{"formula": "Ba₂AgZn₃In₄", "sg": "C222", "case": "substitutional cadmium impurity at the indium site (site 2 of 3), site fraction 1/12", "xc": "DFT (PBEsol)", "density of states within about 0.4 eV of the Fermi energy [states/eV per atom]": 0.540}
{"formula": "V4Cu3Ni", "sg": "Fmm2", "xc": "SevenNet-l3i5 (machine-learned potential)", "E_f [eV atom⁻¹]": 0.06}
{"formula": "La₂Cu₂O₅", "sg": "Pbam", "case": "substitutional arsenic impurity at the copper site, site fraction 1/8", "xc": "TM", "remark": "doubtful: it includes the strain energy of another functional's geometry", "substitutional energy [eV]": -0.71}
{"formula": "Y₂Pt₂Bi", "sg": "P4/mbm", "case": "neutral yttrium vacancy defect, 30-atom simulation cell, with respect to the elemental phases", "xc": "SOGGA", "remark": "doubtful: it includes the strain energy of another functional's geometry", "E_f [eV]": 4.50}
{"formula": "YCo2Si2", "sg": "I4/mmm", "case": "neutral Co vacancy, 25-atom cell, from the pure elements", "xc": "PET-OMat-S (machine-learned potential)", "E_f [eV]": 1.83}
{"formula": "ordered In₀.₂₅Ga₀.₇₅Se₀.₇₅S₀.₂₅", "case": "neutral gallium-on-indium antisite in a sheet, simulation box of 32 atoms", "xc": "DFT (PBEsol)", "ionisation energy [eV]": 5.94}
{"formula": "YB2C", "sg": "Pbam", "case": "N substituting for B (next to 1 B and 2 C), 1 in 16", "xc": "BEEF-vdW", "density of states within about 0.4 eV of the Fermi energy [states/eV per atom]": 0.221}
{"formula": "Mg₄ScSe₅(100)", "sg": "I4/mmm", "case": "film thickness 7.7 Å", "xc": "DFT (r2SCAN)", "average nearest-neighbor distance [angstrom]": 2.606, "slab thickness between the outermost nuclei [angstrom]": 6.161, "min. internuclear distance [angstrom]": 2.560}